Computed values

Compound, Space group, System, Method, Remark, Result
InGaZnO4, P2/m, "Sn on In's site next to a vacancy of O, with its cations ordered, on the In site with 6 O neighbours at a mean 2.19 Å and the O site with 1 Ga + 3 In neighbours at a mean 2.15 Å, net spin 0 μB at charge +3 and 1 μB at charge +2, in a metastable form at charge +2", DFT (r2SCAN), "one charge is never the lowest (negative U); the pair isn't bound at some charges; one vibration describes it poorly; such barriers missed their lab check, and real ones can be far lower", classical capture barrier from the configuration-coordinate curves (hole capture at charge +2) 0.12 eV
HF/AcOH-induced Si–Ge scission in SiH₂(GeH₃)-GeH₃ (a cluster mimicking SiGe) in aqueous medium, -, "explicit solvation by 3 extra waters, 1 molar etchant in preassociated form, associative channel", B3LYP-D4/C-PCM, this method missed its lab check; ωB97M-V's barriers for Ge and SiGe are far above those from measured etch rates, Gibbs energy rise at 25 °C (between the two points that set ωB97M-V's barrier) 108.3 kJ/mol
isolated W adatom on W(110) with 0.25 ML of In substituted into the surface layer, -, -, RPBE, "the same calculation in r2SCAN+rVV10 missed its lab check on metal adatoms; the adatom is metastable, as it's lower once it enters or rearranges the surface; the added element's arrangement is assumed", adsorption energy from the free atom (negative if bound) -6.003 eV
HF adsorbed on Si-terminated IrSi(011) (axes b < a < c), -, -, detailed balance with unit sticking on r2SCAN+rVV10//rev-vdW-DF2, the same calculation in rev-vdW-DF2 missed its lab check on binding energies, log10 of the desorption rate constant in s⁻¹ (200 °C) 10.1; log10 of the desorption rate constant in s⁻¹ (300 °C) 10.7; log10 of the desorption rate constant in s⁻¹ (400 °C) 11.1
HfI₄/α-MoO₃(010) (clean surface), -, "coverage 0.77 per nm², reacted: its Hf on 2 O, 1 of its I on 1 O, rearranged, and in the adsorbate 1 I-I bond formed", RPBE-D3//r2SCAN+rVV10, "not checked against measurements; electrons probably enter the slab's conduction band, so it's sensitive to the cell and method; other products may be lower", reactive adsorption energy from the gas (negative if exothermic) -0.20 eV
"wurtzite AlN with Mg on 12.5% of the cation sites and Zr on 12.5% of the cation sites, with the dopants confined to every second basal plane", -, "stress-free, Al36Mg6Zr6N48 cell", hybrid DFT (HSE06), -, static permittivity perpendicular to c (at fixed strain) 9.05; static permittivity along c (at fixed strain) 10.90
"Al(NMe2)3 adsorbed on bare Si(100), with buckled dimers (p(2×2))", -, "molecular adsorption, coverage 0.85 nm⁻²", r2SCAN+rVV10, -, shortest bond from adsorbate Al to surface Si 2.43 Å; shortest bond from adsorbate N to surface Si 1.89 Å; largest change in Al-N bond length on adsorption 0.299 Å; largest change in C-N bond length on adsorption 0.044 Å; largest change in C-H bond length on adsorption -0.010 Å
amorphous InZnO_x (In/Zn = 1/2), -, "O atom (bonded to 2 In and 2 Zn; 3.71 Å from the defect) at interstitial H (charge +1; as a hydroxyl; nearest metals Zn at 2.3 Å, In at 2.6 Å, In at 2.8 Å, In at 2.9 Å and Zn at 3.2 Å)", DFT (r2SCAN), "not checked against measurements; a learned potential made the glass; without the cell's charged background, about 0.2 eV higher per unit of positive charge; with the core hole its sign may differ", initial-state O 1s binding-energy shift (relative to its element's mean in the defect-free film) -0.15 eV; initial-state O 1s binding-energy shift (relative to the same atom without the defect) -0.04 eV
amorphous HfO2 with 6.7 OH per nm², -, "reaction O-H* + HfCl4 → O-HfCl3* + HCl at a full inhibitor layer of butanethiol (bound by BuSH + OH* → C4H9S* + H2O; 3.3 per nm²), less one molecule per cell,, 1.19 nm² cell", r2SCAN+rVV10, an unconfirmed saddle; one patch of a glass that a learned potential made, Bader charge of the reacting O atom at the transition state -1.26 e; Bader charge of the reacting H atom at the transition state 0.45 e; Bader charge of the reacting Hf atom at the transition state 2.47 e; Bader charge of the reacting Cl atom at the transition state -0.51 e
gas-phase ion-pair formation e⁻ + SiHEt2 → SiHEt⁻ + C2H5⁺ + e⁻, -, -, CCSD(T)//ωB97X-D3(BJ), not checked against measurements, thermochemical threshold energy at 0 K 9.84 eV
wurtzite AlN with Be on 8.33% of the cation sites and O on 8.33% of the anion sites, -, "stress-free, one quasi-random Al44Be4N44O4 cell", hybrid DFT (HSE06), not checked against measurements, lattice constant a 3.093 Å; lattice constant c 4.923 Å
amorphous In-Ga-Zn-O (In:Ga:Zn = 2:1:1), -, "Ga atom (bonded to 5 O; 3.93 Å from the defect) at interstitial H (charge +1; as a hydroxyl; nearest metals Zn at 2.3 Å, Zn at 2.3 Å, In at 2.6 Å, Ga at 2.8 Å and In at 3.0 Å)", DFT (r2SCAN), "not checked against measurements; a learned potential made the glass; without the cell's charged background, about 0.2 eV higher per unit of positive charge; with the core hole its sign may differ", initial-state Ga 1s binding-energy shift (relative to its element's mean in the defect-free film) -0.45 eV; initial-state Ga 1s binding-energy shift (relative to the same atom without the defect) 0.00 eV
appearance of F⁺ from gaseous TaF₂Cl₂ under electron impact (co-products: TaFCl₂ + 2 e⁻), -, -, PBE0-D3(BJ)//ωB97X-D3(BJ), not checked against measurements; a ground state's spin is unsure, thermochemical threshold energy at 0 K 23.23 eV
"a 2-atom In cluster on hydroxylated α-Al2O3(0001), with 15.3 bridging OH per nm²", -, "lowest form found, unreacted with the surface", rev-vdW-DF2, the same calculation in r2SCAN+rVV10 missed its lab check, binding energy per atom against isolated adatoms (positive if bound) 0.30 eV; energy to detach one atom as an isolated adatom 0.61 eV; binding energy per atom against free atoms (positive if bound) 1.18 eV
the gas-phase dissociation SiHBr2 → SiHBr + Br, -, -, CCSD(T)//ωB97X-D3(BJ), not checked against measurements, bond dissociation energy at 0 K 2.56 eV
amorphous Ga2O3, -, "H atom (of a hydroxyl; nearest O at 0.974 and 2.20 Å; its O has Ga at 2.01 Å (which has 5 O), Ga at 2.07 Å (5 O)) at interstitial H (charge +1; as a hydroxyl; nearest metals Ga at 2.5 Å, Ga at 2.6 Å, Ga at 2.6 Å, Ga at 3.2 Å and Ga at 3.3 Å)", HSE06 on r2SCAN geometries, "such values missed their lab check, which had only other elements; a learned potential made the glass", quadrupole coupling C_Q of ²H 0.276 MHz; field-gradient asymmetry η 0.03